DFT-r2SCAN predicts that Ti2PdIn in P4/mmm has a length of lattice vector a of 3.986 Å and a lattice parameter c of 4.275 Å. DFT-r2SCAN gives Ir2B3 in P63/mmc a length of lattice vector a of 3.112 Å and a lattice parameter c of 12.11 Å. DFT-r2SCAN gives Zn substituting for Cu (site 2 of 2) in Cu3SbTe4 in I-42m (1 in 12) a length of lattice vector a of 6.100 Å, a lattice parameter c of 12.14 Å, a doped-site bond distance d_avg, averaged over the 4 nearest neighbours of 2.655 Å and a volumetric strain based on volume per atom of 1.161 %. DFT-PBEsol gives Ni2Ru3Mo in Amm2 a length of lattice vector a of 4.227 Å, a unit-cell edge length b of 2.666 Å, a lattice parameter c of 13.61 Å, a theoretical density of 11.18 g cm⁻³, a mean NN distance of 2.579 Å and a minimum distance between any two atoms of 2.554 Å. DFT-r2SCAN predicts that a Ca substitutional on Ir (Ca_Ir) in IrO2 in P42/mnm (1 in every 8 substituted) has a length of lattice vector a of 4.555 Å, a lattice parameter c of 3.183 Å, a doped-site bond distance d_avg, averaged over the 6 nearest neighbours of 2.166 Å and a volumetric strain based on volume per atom of 3.692 %. DFT-HSE06 predicts that Al substituting for Ga in hexagonal InGaO3 in P63/mmc (12.5% Al) has a length of lattice vector a of 3.308 Å, a lattice parameter c of 12.02 Å, a doped-site bond distance d_avg, averaged over the 5 nearest neighbours of 1.878 Å and a volumetric strain based on volume per atom of -0.725 %. DFT-r2SCAN gives a Ga substitutional on Si (Ga_Si) (next to 2 Ge and 8 W) in ordered W5Ge0.5Si2.5 in C2 (1 in every 10 substituted) a length of lattice vector a of 10.88 Å, a unit-cell edge length b of 9.682 Å, a lattice parameter c of 4.954 Å, a doped-site bond distance d_avg, averaged over the 10 nearest neighbours of 2.621 Å and a volumetric strain based on volume per atom of 0.540 %. DFT-r2SCAN predicts that shandite-type Tl2Pd3S2 has a length of lattice vector a of 5.883 Å and a lattice parameter c of 14.17 Å.